Computed values

According to AM05, γ-MoNi<sub>3</sub> (remark: doubtful: it includes the strain energy of another functional's geometry) has a formation energy of -0.14 eV per atom.

At the HSE06+D3 level, a sheet of Hf3S4Se2 [P31m] (1 layer) shows an average distance from each atom to its closest neighbor of 2.561 angstrom, a vertical distance between the top and bottom atoms of 3.013 angstrom and a lattice parameter along the a axis of 6.339 angstrom.

At the vdW-DF3-opt1 level, Au<sub>4</sub>Cu<sub>2</sub>Zn<sub>3</sub> [C2/m] (remark: doubtful: it includes the strain energy of another functional's geometry) shows a formation energy of -0.14 eV per atom.

At the DFT-LDA level, K<sub>2</sub>MgCl<sub>2</sub>I<sub>2</sub> [I4/mmm] shows a calculated largest E<sub>g</sub> near the Fermi energy of 3.370 eV and a calculated energy gap between occupied and unoccupied states of 3.370 eV.

At the GGA-PBEsol level, InGa2P3 [C2/m] shows a volume per atom of 21.8 A^3/atom.

According to HSE, the neutral point defect V<sub>Pd</sub> (12-fold site) in NpPd<sub>5</sub>Al<sub>2</sub> [Fmmm] (32-atom cell, from the pure elements) (remark: doubtful: it includes the strain energy of another functional's geometry) has an E<sub>f</sub> of 1.99 eV.

According to HSE, the (010) face of Sc<sub>4</sub>FeBi [C2/c] (12.4 Å film) has a work function of 2.88 eV.

According to GGA-PBEsol, Pb<sub>4</sub>Cd<sub>3</sub>Te<sub>3</sub>Se<sub>4</sub> [Cm] has a calculated band gap E<sub>g</sub> of 0.18 eV.

According to HSE, a film, in (110) orientation, of Sr<sub>4</sub>Mg<sub>3</sub>Ag (about 11 Å thick (on the ordered crystal's own axes), with Eu for the outermost Sr) has a work function of 2.79 eV.

According to GGA-PBEsol, a neutral Ga vacancy (site 3 of 3) in Ga3Al2N4P [Cm] (30-atom cell) has a total magnetic moment per cell of 0.999 Bohr magnetons.

According to DFT-LDA, Rb<sub>3</sub>NbS<sub>2</sub>Te<sub>2</sub> [Fmm2] has a volume per atom of 34.8 A^3/atom.

According to EV93, Pd<sub>2</sub>Pt [P-1] has a DOS near E<sub>F</sub> (about ±0.4 eV) of 1.639 states/eV per atom.

At the HSE level, the neutral point defect V<sub>Se</sub> (next to 2 Cd and 2 Zn) in CdZn<sub>2</sub>Se<sub>3</sub> [I-4m2] (30-atom cell) shows a calculated largest E<sub>g</sub> near the Fermi energy of 2.096 eV and a calculated energy gap between occupied and unoccupied states of 2.096 eV.

According to GGA-PBEsol, the (11-20) face of RuAgCu<sub>2</sub> [P3m1] (8.0 Å film) has a magnetic moment of 0.05 Bohr magnetons per atom.

According to PET-MAD-S 1.6 (machine-learned potential), Ba<sub>3</sub>CaTe<sub>3</sub>Se [Amm2] has a volume per atom of 39.1 A^3/atom.

At the DFT-LDA level, the (110) face of InNiSb [F-43m] (10.9 Å film) shows a work function of 4.52 eV.